Calculated properties

When a freestanding (011)-oriented HfO2 thin film 8 cation layers thick, cut from the ferroelectric orthorhombic Pca2_1 phase (polarized along c, with F⁻ adsorbates on the positive surface and fluorine substituted for oxygen on the negative, each at a coverage of 1 per 37 Å²) is calculated with r2SCAN+rVV10 (remark: not checked against measurements), the surface stress along the cell's 5.22 Å edge (positive if tensile) is -0.27 N/m, the surface stress perpendicular to the cell's 5.22 Å edge (positive if tensile) is 4.00 N/m and the magnitude of the shear surface stress along the cell's 5.22 Å edge is 0.01 N/m.